Computed values

Task: estimate the GGA-PBE result for the (001) surface of tetragonal BaO2 (I4/mmm) (6.9 Å film).
Answer: E_vac − E_VBM 4.38 eV